Calculated properties

At the PBEsol + Landauer transport level, Ti at the Σ5 (210)[001] symmetric tilt grain boundary in fcc Cu (substituting for Cu, 1.17 solute atoms per nm²) (remark: the same calculation in r2SCAN missed its lab check on pure metals' clean boundaries; the solute changed the boundary's structure; may not be converged) shows a specific resistance added to the clean boundary's of 0.163 fΩ m², a specific resistance of 0.302 fΩ m², a mean electron reflection probability of 25.9 % and a Landauer conductance per area of 0.8593 ×10¹⁵ S/m².

At the LAK + Landauer transport level, the Mo-on-Al substitutional defect at a CsCl-type NiAl Σ5 (310)[001] symmetric tilt CSL boundary (segregant areal density 3.86 nm^-2) (remark: the same calculation in r2SCAN missed its lab check on pure metals' clean boundaries; may not be converged) shows a specific resistance added to the clean boundary's of 0.511 fΩ m², a specific resistance of 1.11 fΩ m², a mean electron reflection probability of 52.5 % and a Landauer conductance per area of 0.4741 ×10¹⁵ S/m².

At the r2SCAN + Landauer transport level, scandium impurity at the Σ5 (210)[001] symmetric tilt boundary in fcc rhodium (sitting substitutionally on Rh positions, solute excess counted as 6.19 solute atoms per nm²) (remark: this method missed its lab check on pure metals' clean boundaries; may not be converged) shows a specific resistance added to the clean boundary's of 0.357 fΩ m², a specific resistance of 0.666 fΩ m², a mean electron reflection probability of 61.1 % and a Landauer conductance per area of 0.9170 ×10¹⁵ S/m².

According to LAK + Landauer transport, F at the (11-21)[1-100] symmetric tilt grain boundary in hcp Ru (sitting substitutionally on Ru positions, solute excess counted as 1.19 solute atoms per nm²) (remark: the same calculation in r2SCAN missed its lab check on pure metals' clean boundaries; may not be converged) has a specific resistance added to the clean boundary's of 0.124 fΩ m², a specific resistance of 0.522 fΩ m², a mean electron reflection probability of 45.0 % and a Landauer conductance per area of 0.8625 ×10¹⁵ S/m².

At the PBEsol + Landauer transport level, titanium impurity at the Σ5 (310)[001] symmetric tilt boundary in fcc aluminum (sitting substitutionally on Al positions, solute excess counted as 3.96 solute atoms per nm²) (remark: the same calculation in r2SCAN missed its lab check on pure metals' clean boundaries; the solute hardly binds there; the solute's site lies off the boundary plane; the solute changed the boundary's structure; may not be converged) shows a specific resistance added to the clean boundary's of 0.446 fΩ m², a specific resistance of 0.764 fΩ m², a mean electron reflection probability of 53.7 % and a Landauer conductance per area of 0.7030 ×10¹⁵ S/m².

According to PBEsol + Landauer transport, tungsten impurity at the Σ5 (210)[001] symmetric tilt boundary in fcc iridium (sitting substitutionally on Ir positions, solute excess counted as 3.03 solute atoms per nm²) (remark: the same calculation in r2SCAN missed its lab check on pure metals' clean boundaries; may not be converged) has a specific resistance added to the clean boundary's of 0.196 fΩ m², a specific resistance of 0.644 fΩ m², a mean electron reflection probability of 57.0 % and a Landauer conductance per area of 0.8860 ×10¹⁵ S/m².

At the PBEsol + Landauer transport level, Cu_Ru substitution at the Σ3 (111)[1-10] STGB in CsCl-type RuAl (segregant areal density 1.62 nm^-2) (remark: the same calculation in r2SCAN missed its lab check on pure metals' clean boundaries; the solute hardly binds there; the solute's site lies off the boundary plane; the functionals differ widely on the added resistance; may not be converged) shows a specific resistance added to the clean boundary's of 0.16 fΩ m², a specific resistance of 1.66 fΩ m², a mean electron reflection probability of 69.7 % and a Landauer conductance per area of 0.4207 ×10¹⁵ S/m².

At the LAK + Landauer transport level, S substituting for Co at the Σ3 (112)[1-10] symmetric tilt grain boundary in fluorite CoSi2 (segregant areal density 2.89 nm^-2) (remark: the same calculation in r2SCAN missed its lab check on pure metals' clean boundaries; may not be converged) shows a specific resistance added to the clean boundary's of 0.97 fΩ m², a specific resistance of 2.77 fΩ m², a mean electron reflection probability of 69.1 % and a Landauer conductance per area of 0.2494 ×10¹⁵ S/m².

According to LAK + Landauer transport, Mo substituted for Si at the (011) twin boundary in TiSi2 (C54 structure) (0.88 nm⁻² solute, setting a < b < c) (remark: the same calculation in r2SCAN missed its lab check on pure metals' clean boundaries; may not be converged) has a specific resistance added to the clean boundary's of 0.257 fΩ m², a specific resistance of 1.07 fΩ m², a mean electron reflection probability of 39.7 % and a Landauer conductance per area of 0.3709 ×10¹⁵ S/m².

According to LAK + Landauer transport, C interstitial at the asymmetric Σ17 (1 -5 5)/(-7 -1 1) grain boundary in bcc Mo (misorientation 61.9°) (ML-potential energy ranking 34 of 64 (1 = lowest energy), solute loading 0.71 atoms per nm²) (remark: the same calculation in r2SCAN missed its lab check on pure metals' clean boundaries; may depend on the cell's size) has a specific resistance added to the clean boundary's of -0.034 fΩ m², a specific resistance of 0.990 fΩ m², a mean electron reflection probability (incident from the (1 -5 5) grain) of 52.2 %, a mean electron reflection probability (incident from the (-7 -1 1) grain) of 54.9 % and a Landauer conductance per area of 0.5407 ×10¹⁵ S/m².

According to PBEsol + Landauer transport, S substituting for Al at the (211) twin boundary in θ-CuAl2 (segregant areal density 1.36 nm^-2) (remark: the same calculation in r2SCAN missed its lab check on pure metals' clean boundaries; may include another fault beside the boundary; may not be converged) has a specific resistance added to the clean boundary's of 0.138 fΩ m², a specific resistance of 1.00 fΩ m², a mean electron reflection probability of 49.8 % and a Landauer conductance per area of 0.4957 ×10¹⁵ S/m².

At the PBEsol + Landauer transport level, Mn_Sc substitution at the Σ5 (310)[001] STGB in Cu3Au-type Al3Sc (segregant areal density 1.89 nm^-2) (remark: the same calculation in r2SCAN missed its lab check on pure metals' clean boundaries; what a magnetic solute adds depends strongly on the functional; may not be converged) shows a specific resistance added to the clean boundary's of 0.31 fΩ m², a specific resistance of 2.07 fΩ m², a mean electron reflection probability of 54.6 % and a Landauer conductance per area of 0.2639 ×10¹⁵ S/m².